Crystal  System  Method  Remark  Result
OH-terminated amorphous SiO$_2$ (4.1 OH nm⁻²)  MoO2Cl2 adsorbed on a full inhibitor layer of 1,2,4-triazole (bound by triazole + OH* → C2H2N3* + H2O; 3.4 per nm²), less one molecule per cell,, surface cell area 1.45 nm²  transition-state theory on ωB97M-V//r2SCAN+rVV10  not checked against measurements; one patch of a glass that a learned potential made; the slab has a lower form; with estimated vibrations  E$_a$(molecular desorption, 400 °C) in the Arrhenius rate law 1.14 eV; common logarithm of k$_{des}$ in s⁻¹ for the molecularly adsorbed species leaving intact at 250 °C 6.5; common logarithm of k$_{des}$ in s⁻¹ for the molecularly adsorbed species leaving intact at 400 °C 9.0; common logarithm of k$_{des}$ in s⁻¹ for the molecularly adsorbed species leaving intact at 550 °C 10.5
bare Ru(0001)  TiCl4 adsorbed, 1.01 nm² cell  transition-state theory on r2SCAN+rVV10  -  E$_a$(molecular desorption, 250 °C) in the Arrhenius rate law 3.43 eV; lg(A/s⁻¹) for desorption of the undissociated molecule, T = 250 °C 17.2; common logarithm of k$_{des}$ in s⁻¹ for the molecularly adsorbed species leaving intact at 150 °C -23.6; common logarithm of k$_{des}$ in s⁻¹ for the molecularly adsorbed species leaving intact at 250 °C -15.8; common logarithm of k$_{des}$ in s⁻¹ for the molecularly adsorbed species leaving intact at 350 °C -10.5; common logarithm of k$_{des}$ in s⁻¹ for the molecularly adsorbed species leaving intact at 450 °C -6.7
bare Mo(110) surface  HfCl4 adsorbed on a full inhibitor layer of trimethoxy(propyl)silane (bound by Si(nPr)(OMe)3 → SiC5H13O2* + CH2O* + ½ H2; 2.0 per nm²), surface cell area 1.54 nm²  transition-state theory on optB88-vdW//r2SCAN+rVV10  not checked against measurements; it binds more strongly between the inhibitors; with estimated vibrations  E$_a$(molecular desorption, 250 °C) in the Arrhenius rate law 0.51 eV; common logarithm of k$_{des}$ in s⁻¹ for the molecularly adsorbed species leaving intact at 150 °C 10.4; common logarithm of k$_{des}$ in s⁻¹ for the molecularly adsorbed species leaving intact at 250 °C 11.6; common logarithm of k$_{des}$ in s⁻¹ for the molecularly adsorbed species leaving intact at 350 °C 12.3
bare Cu(111) surface  tetrakis(dimethylamido)hafnium adsorbed on a full inhibitor layer of 1,3-dimethylimidazol-2-ylidene (bound by IMe → C5H7N2* + ½ H2; 3.4 per nm²), less one molecule per cell,, surface cell area 1.48 nm²  transition-state theory on rev-vdW-DF2//r2SCAN+rVV10  not checked against measurements; with estimated vibrations  E$_a$(molecular desorption, 250 °C) in the Arrhenius rate law 0.73 eV; common logarithm of k$_{des}$ in s⁻¹ for the molecularly adsorbed species leaving intact at 150 °C 10.4; common logarithm of k$_{des}$ in s⁻¹ for the molecularly adsorbed species leaving intact at 250 °C 12.1
amorphous Si$_3$N$_4$ with surface densities of 4.3 NH$_2$ and 4.3 NH per nm²  tricarbonyl(cycloheptatriene)molybdenum adsorbed, surface cell area 1.16 nm²  transition-state theory on rev-vdW-DF2//r2SCAN+rVV10  not checked against measurements; one patch of a glass that a learned potential made; the slab has a lower form  E$_a$(molecular desorption, 250 °C) in the Arrhenius rate law 0.68 eV; common logarithm of k$_{des}$ in s⁻¹ for the molecularly adsorbed species leaving intact at 150 °C 9.7; common logarithm of k$_{des}$ in s⁻¹ for the molecularly adsorbed species leaving intact at 250 °C 11.3; common logarithm of k$_{des}$ in s⁻¹ for the molecularly adsorbed species leaving intact at 350 °C 12.3; common logarithm of k$_{des}$ in s⁻¹ for the molecularly adsorbed species leaving intact at 450 °C 13.0
bare W(110) surface  tetrakis(dimethylamido)hafnium adsorbed on a full inhibitor layer of (diethylamino)trimethylsilane (bound by SiMe3(NEt2) → SiC7H18N* + ½ H2; 2.0 per nm²), less one molecule per cell,, surface cell area 1.48 nm²  transition-state theory on rev-vdW-DF2//r2SCAN+rVV10  not checked against measurements; with estimated vibrations  E$_a$(molecular desorption, 250 °C) in the Arrhenius rate law 1.40 eV; common logarithm of k$_{des}$ in s⁻¹ for the molecularly adsorbed species leaving intact at 150 °C 7.0; common logarithm of k$_{des}$ in s⁻¹ for the molecularly adsorbed species leaving intact at 250 °C 10.2; common logarithm of k$_{des}$ in s⁻¹ for the molecularly adsorbed species leaving intact at 350 °C 12.3
bare TiN(100)  MoF6 adsorbed on a full inhibitor layer of aniline (bound by aniline → C6H6N* + ½ H2; 4.5 per nm²), less one molecule per cell,, 1.78 nm² cell  transition-state theory on r2SCAN+rVV10  not checked against measurements; it binds more strongly between the inhibitors; the adsorbed precursor is ionized, so this holds only at about one per cell; with estimated vibrations  E$_a$(molecular desorption, 400 °C) in the Arrhenius rate law 1.39 eV; lg(A/s⁻¹) for desorption of the undissociated molecule, T = 400 °C 15.3; common logarithm of k$_{des}$ in s⁻¹ for the molecularly adsorbed species leaving intact at 250 °C 1.9; common logarithm of k$_{des}$ in s⁻¹ for the molecularly adsorbed species leaving intact at 400 °C 4.9; common logarithm of k$_{des}$ in s⁻¹ for the molecularly adsorbed species leaving intact at 550 °C 6.8
amorphous HfO2 with 6.7 OH per nm²  HfI4 adsorbed on a full inhibitor layer of (dimethylamino)trimethylsilane (bound by SiMe3(NMe2) + H* → SiC3H9* + C2H7N; 2.5 per nm²), 1.19 nm² cell  transition-state theory on r2SCAN+rVV10  not checked against measurements; one patch of a glass that a learned potential made; with estimated vibrations  E$_a$(molecular desorption, 250 °C) in the Arrhenius rate law 0.95 eV; lg(A/s⁻¹) for desorption of the undissociated molecule, T = 250 °C 18.9; common logarithm of k$_{des}$ in s⁻¹ for the molecularly adsorbed species leaving intact at 150 °C 7.5; common logarithm of k$_{des}$ in s⁻¹ for the molecularly adsorbed species leaving intact at 250 °C 9.7; common logarithm of k$_{des}$ in s⁻¹ for the molecularly adsorbed species leaving intact at 350 °C 11.2
OH-terminated amorphous Al$_2$O$_3$ (7.2 OH nm⁻²)  N,N-dimethylaniline adsorbed, surface cell area 1.11 nm²  transition-state theory on ωB97M-V//r2SCAN+rVV10  not checked against measurements; one patch of a glass that a learned potential made; the slab has a lower form  E$_a$(molecular desorption, 250 °C) in the Arrhenius rate law 1.44 eV; common logarithm of k$_{des}$ in s⁻¹ for the molecularly adsorbed species leaving intact at 150 °C 2.2; common logarithm of k$_{des}$ in s⁻¹ for the molecularly adsorbed species leaving intact at 250 °C 5.5; common logarithm of k$_{des}$ in s⁻¹ for the molecularly adsorbed species leaving intact at 350 °C 7.7; common logarithm of k$_{des}$ in s⁻¹ for the molecularly adsorbed species leaving intact at 450 °C 9.3
OH-terminated amorphous Ta$_2$O$_5$ (4.7 OH nm⁻²)  H2O adsorbed on a full inhibitor layer of acetylacetone (enol) (bound by Hacac + OH* → C5H7O2* + H2O; 3.1 per nm²), surface cell area 1.27 nm²  transition-state theory on HSE06-D3(BJ)//r2SCAN+rVV10  r2SCAN+rVV10 missed its lab check on layers' densities and losses; one patch of a glass that a learned potential made; the slab has a lower form  E$_a$(molecular desorption, 250 °C) in the Arrhenius rate law 0.40 eV; common logarithm of k$_{des}$ in s⁻¹ for the molecularly adsorbed species leaving intact at 150 °C 10.5; common logarithm of k$_{des}$ in s⁻¹ for the molecularly adsorbed species leaving intact at 250 °C 11.5; common logarithm of k$_{des}$ in s⁻¹ for the molecularly adsorbed species leaving intact at 350 °C 12.1; common logarithm of k$_{des}$ in s⁻¹ for the molecularly adsorbed species leaving intact at 450 °C 12.5